formula & system & method & remark & ¹¹⁵In C_Q [MHz] \\
\hline
amorphous InGaZnO4 & In atom (bonded to 5 O at 2.04 to 2.19 Å), defect-free, quenched sample 1 & LAK on r²SCAN geometries & such values missed their lab check, which had only other elements; a learned potential made the glass & 319 \\